Relaxed structures from a DFT study of these cases:
- the reaction Ca(HCOO)* + F* + HCOOH(g) → Ca(HCOO)2* + HF(g) at a top Ca atom (originally bonded to 7 F) on CaF2(111)
- the reaction Ca(HCOO)2* → Ca vacancy + Ca(HCOO)2(g) at a top Ca atom (originally bonded to 7 F) on CaF2(111)
- the reaction Ca* + 2 F* → Ca vacancy + CaF2(g) at a top Ca atom (originally bonded to 7 F) on CaF2(111)
- the reaction Ca* + 2 F* + 2 HCOOH(g) → Ca vacancy + Ca(HCOO)2(g) + 2 HF(g) at a top Ca atom (originally bonded to 7 F) on CaF2(111)
- the etch reaction CaF2(s) + 2 HCOOH(g) → Ca(HCOO)2(g) + 2 HF(g) of bulk CaF2 (Fm-3m)
- a top Ca atom (originally bonded to 7 F) carrying 1 HCOO (the surface has 1 F fewer) on CaF2(111)
- a top Ca atom (originally bonded to 7 F) carrying 2 HCOO (the surface has 2 F fewer) on CaF2(111)

They can include metastable forms and reference structures, such as a clean host or a free molecule. Learned potentials proposed many of the starting structures, and made any amorphous part.

A slab (2 C, 36 Ca, 70 F, 2 H and 4 O atoms), relaxed in r2SCAN+rVV10 with the first 24 atoms held:
114
Lattice="13.2681 0 0 6.634 11.4905 0 0 0 27.5" pbc="T T F"
F -0.001 0 6.001
F 6.634 0 6
F 3.317 1.915 6
F 9.951 1.915 6.001
F 6.633 3.83 6
F 13.267 3.83 6.002
F 3.317 5.744 6
F 9.951 5.745 6
F 6.634 7.66 6.001
F 13.268 7.66 6.001
F 9.951 9.575 6.001
F 16.585 9.576 6.001
Ca 2.211 -0.001 6.802
Ca 8.845 0 6.802
Ca 5.528 1.914 6.802
Ca 12.162 1.915 6.802
Ca 2.211 3.83 6.802
Ca 8.845 3.83 6.802
Ca 5.528 5.745 6.802
Ca 12.162 5.745 6.802
Ca 8.845 7.66 6.802
Ca 15.479 7.66 6.802
Ca 5.528 9.575 6.802
Ca 12.162 9.575 6.802
F 1.109 1.911 7.59
F 7.738 1.915 7.589
F 4.427 3.835 7.588
F 11.057 3.828 7.584
F 7.74 5.748 7.584
F 14.379 5.74 7.586
F 4.423 7.663 7.588
F 11.059 7.66 7.588
F 7.739 9.58 7.604
F 14.366 9.577 7.599
F 11.053 11.484 7.611
F 17.683 11.489 7.59
F 5.52 1.905 9.132
F 12.166 1.906 9.128
F 2.224 3.813 9.134
F 8.843 3.832 9.126
F 12.169 5.738 9.124
F 5.537 5.767 9.136
F 8.846 7.665 9.132
F 15.479 7.672 9.128
F 12.158 9.575 9.149
F 18.79 9.579 9.139
F 15.456 11.487 9.141
F 8.854 11.489 9.152
Ca 11.043 -0.001 9.914
Ca 1.113 1.906 9.918
Ca 7.727 1.916 9.922
Ca 4.432 3.835 9.911
Ca 11.059 3.822 9.907
Ca 14.386 5.736 9.904
Ca 7.742 5.753 9.914
Ca 11.064 7.648 9.911
Ca 17.688 7.675 9.921
Ca 7.752 9.588 9.946
Ca 14.35 9.585 9.951
Ca 11.053 11.473 9.973
F 3.35 1.899 10.742
F 9.943 1.913 10.689
F 6.629 3.832 10.687
F 13.276 3.817 10.695
F 9.955 5.737 10.693
F 16.59 5.762 10.684
F 13.288 7.641 10.698
F 6.653 7.705 10.738
F 9.957 9.545 10.732
F 16.548 9.581 10.729
F 19.893 11.483 10.709
F 6.595 0.02 10.761
F 11.049 0.01 12.229
F 1.123 1.892 12.23
F 11.067 3.812 12.22
F 4.419 3.888 12.222
F 7.729 5.738 12.214
F 14.402 5.705 12.225
F 11.106 7.609 12.233
F 17.691 7.678 12.244
F 7.75 1.957 12.251
F 14.285 9.581 12.317
F 7.796 9.668 12.352
F 10.986 11.405 12.443
Ca 13.197 0.038 13.042
Ca 9.949 1.931 13.028
Ca 13.285 3.799 13.033
Ca 6.642 3.876 13.028
Ca 9.964 5.698 13.026
Ca 3.337 5.764 13.029
Ca 13.309 7.551 13.025
Ca 16.555 9.587 13.049
Ca 6.665 0.111 13.138
Ca 3.332 1.999 13.054
Ca 6.631 7.677 13.055
Ca 9.973 9.393 13.105
F 8.899 0.031 13.799
F 12.139 1.932 13.828
F 5.509 2.032 13.776
F 8.855 3.84 13.831
F 15.49 3.864 13.832
F 12.184 5.673 13.821
F 5.535 5.777 13.839
F 8.821 7.539 13.781
F 15.49 7.644 13.828
F 18.773 9.594 13.829
O 12.116 9.163 14.246
O 1.955 0.463 14.344
C 12.354 9.814 15.33
O 9.501 10.153 15.293
O 12.814 10.957 15.363
C 8.981 11.272 15.355
H 2.2 0.244 16.348
H 12.125 9.294 16.274

A slab (2 C, 36 Ca, 70 F, 2 H and 4 O atoms), relaxed in r2SCAN+rVV10 with the first 24 atoms held:
114
Lattice="13.2681 0 0 6.634 11.4905 0 0 0 27.5" pbc="T T F"
F -0.001 0 6.001
F 6.634 0 6
F 3.317 1.915 6
F 9.951 1.915 6.001
F 6.633 3.83 6
F 13.267 3.83 6.002
F 3.317 5.744 6
F 9.951 5.745 6
F 6.634 7.66 6.001
F 13.268 7.66 6.001
F 9.951 9.575 6.001
F 16.585 9.576 6.001
Ca 2.211 -0.001 6.802
Ca 8.845 0 6.802
Ca 5.528 1.914 6.802
Ca 12.162 1.915 6.802
Ca 2.211 3.83 6.802
Ca 8.845 3.83 6.802
Ca 5.528 5.745 6.802
Ca 12.162 5.745 6.802
Ca 8.845 7.66 6.802
Ca 15.479 7.66 6.802
Ca 5.528 9.575 6.802
Ca 12.162 9.575 6.802
F 4.432 0 7.604
F 1.11 1.912 7.586
F 7.74 1.916 7.584
F 4.425 3.831 7.586
F 11.06 3.829 7.584
F 14.378 5.739 7.589
F 7.744 5.753 7.601
F 11.051 7.66 7.602
F 17.681 7.66 7.59
F 7.734 9.574 7.591
F 14.363 9.576 7.603
F 17.69 11.488 7.585
F 5.539 1.933 9.139
F 12.173 1.904 9.123
F 2.23 3.814 9.136
F 8.846 3.837 9.126
F 12.167 5.747 9.13
F 5.533 5.752 9.129
F 8.843 7.667 9.149
F 15.451 7.669 9.14
F 18.774 9.572 9.137
F 8.86 11.486 9.13
F 15.473 11.485 9.13
F 12.152 9.564 9.152
Ca 1.123 1.902 9.914
Ca 7.749 1.929 9.913
Ca 4.437 3.839 9.921
Ca 11.07 3.819 9.905
Ca 14.375 5.736 9.913
Ca 7.755 5.765 9.946
Ca 11.038 7.647 9.946
Ca 17.666 7.662 9.915
Ca 7.729 9.577 9.91
Ca 11.08 11.485 9.944
Ca 17.682 11.486 9.912
Ca 14.338 9.582 9.953
F 6.646 0.026 10.711
F 3.356 1.884 10.736
F 9.96 1.909 10.681
F 13.288 3.816 10.685
F 6.66 3.884 10.734
F 9.968 5.709 10.711
F 16.585 5.753 10.687
F 13.234 7.642 10.747
F 6.602 7.66 10.709
F 9.943 9.593 10.72
F 16.521 9.577 10.738
F 6.643 11.485 10.694
F 1.134 1.896 12.231
F 7.767 1.958 12.221
F 11.114 3.769 12.227
F 4.423 3.867 12.228
F 14.403 5.714 12.227
F 17.642 7.673 12.245
F 7.714 9.555 12.227
F 17.711 11.478 12.215
F 7.816 5.87 12.342
F 10.942 7.647 12.308
F 11.137 11.416 12.349
F 14.222 9.585 12.354
Ca 9.993 1.898 13.019
Ca 13.319 3.778 13.025
Ca 6.664 3.894 13.048
Ca 16.578 5.739 13.034
Ca 6.539 7.708 13.044
Ca 9.876 9.61 13.038
Ca 19.895 11.482 13.035
Ca 6.712 0.152 13.104
Ca 3.352 1.924 13.051
Ca 10.04 5.606 13.096
Ca 13.243 7.567 13.058
Ca 16.533 9.582 13.053
F 2.205 0.024 13.814
F 8.922 0.03 13.788
F 12.197 1.885 13.834
F 5.537 2.036 13.788
F 2.238 3.811 13.84
F 8.861 3.757 13.781
F 12.248 5.654 13.785
F 5.514 5.777 13.83
F 15.445 7.644 13.833
F 18.734 9.597 13.831
O 8.541 8.099 14.342
O 11.868 9.129 14.343
O 9.604 6.374 15.278
C 8.991 7.44 15.348
O 12.88 10.88 15.289
C 12.267 9.812 15.354
H 8.8 7.882 16.343
H 12.03 9.393 16.349

A slab (2 C, 36 Ca, 70 F, 2 H and 4 O atoms), relaxed in r2SCAN+rVV10 with the first 24 atoms held:
114
Lattice="13.2681 0 0 6.634 11.4905 0 0 0 27.5" pbc="T T F"
F -0.001 0 6.001
F 6.634 0 6
F 3.317 1.915 6
F 9.951 1.915 6.001
F 6.633 3.83 6
F 13.267 3.83 6.002
F 3.317 5.744 6
F 9.951 5.745 6
F 6.634 7.66 6.001
F 13.268 7.66 6.001
F 9.951 9.575 6.001
F 16.585 9.576 6.001
Ca 2.211 -0.001 6.802
Ca 8.845 0 6.802
Ca 5.528 1.914 6.802
Ca 12.162 1.915 6.802
Ca 2.211 3.83 6.802
Ca 8.845 3.83 6.802
Ca 5.528 5.745 6.802
Ca 12.162 5.745 6.802
Ca 8.845 7.66 6.802
Ca 15.479 7.66 6.802
Ca 5.528 9.575 6.802
Ca 12.162 9.575 6.802
F 4.419 0.007 7.603
F 1.114 1.909 7.599
F 7.74 1.915 7.584
F 4.426 3.833 7.588
F 11.059 3.826 7.588
F 14.374 5.744 7.584
F 7.747 5.751 7.599
F 11.053 7.653 7.603
F 17.684 7.661 7.587
F 7.742 9.575 7.591
F 14.368 9.575 7.588
F 17.684 11.489 7.587
F 5.539 1.929 9.138
F 12.179 1.905 9.129
F 2.217 3.831 9.129
F 8.85 3.829 9.129
F 12.173 5.73 9.138
F 5.544 5.754 9.129
F 8.847 7.665 9.148
F 15.453 7.662 9.133
F 5.527 9.575 9.128
F 12.145 9.575 9.133
F 8.847 11.485 9.148
F 15.453 11.488 9.134
Ca 4.409 0.016 9.942
Ca 1.131 1.903 9.945
Ca 7.74 1.919 9.917
Ca 4.438 3.848 9.917
Ca 11.072 3.811 9.917
Ca 14.374 5.74 9.917
Ca 7.765 5.756 9.945
Ca 11.043 7.643 9.942
Ca 17.678 7.664 9.904
Ca 7.738 9.575 9.916
Ca 14.344 9.575 9.921
Ca 17.678 11.486 9.904
F 9.959 1.904 10.683
F 3.344 1.951 10.714
F 13.304 3.791 10.728
F 6.67 3.868 10.728
F 9.977 5.708 10.714
F 3.325 5.755 10.682
F 6.618 7.663 10.71
F 13.218 7.662 10.73
F 9.967 9.575 10.725
F 16.559 9.575 10.688
F 13.217 11.488 10.73
F 19.886 11.487 10.71
F 7.759 1.889 12.208
F 11.102 3.759 12.245
F 4.468 3.901 12.244
F 14.393 5.771 12.208
F 17.654 7.684 12.228
F 7.751 9.575 12.232
F 14.342 9.575 12.245
F 17.655 11.466 12.228
F 4.316 0.035 12.338
F 1.188 1.816 12.328
F 7.822 5.844 12.327
F 10.951 7.624 12.337
Ca 9.945 1.873 13.026
Ca 13.319 3.788 13.043
Ca 6.685 3.872 13.043
Ca 16.579 5.787 13.026
Ca 6.557 7.701 13.03
Ca 9.946 9.574 13.041
Ca 16.529 9.575 13.03
Ca 19.826 11.45 13.031
Ca 6.617 0.017 13.051
Ca 3.412 2.059 13.108
Ca 10.045 5.602 13.108
Ca 13.251 7.642 13.051
F 12.168 1.867 13.826
F 5.63 1.974 13.78
F 8.854 3.74 13.785
F 15.488 3.92 13.785
F 12.264 5.686 13.78
F 5.534 5.792 13.827
F 15.454 7.674 13.841
F 12.137 9.574 13.82
F 18.725 9.575 13.822
F 15.454 11.476 13.842
O 8.606 7.957 14.276
O 8.607 11.189 14.278
C 2.329 0.335 15.336
O 3.03 1.349 15.341
O 9.663 6.31 15.344
C 8.955 7.318 15.335
H 8.58 7.719 16.294
H 8.602 11.417 16.297

A molecule (2 C, 1 Ca, 2 H and 4 O atoms), relaxed in r2SCAN+rVV10:
9
pbc="F F F"
Ca 0.007 -0.001 0.002
O 0.335 1.313 -1.827
C 0.857 0.324 -2.416
O 0.988 -0.816 -1.884
H 1.219 0.462 -3.449
O 0.339 0.048 2.254
C -0.859 -0.323 2.415
O -1.655 -0.546 1.459
H -1.229 -0.46 3.445
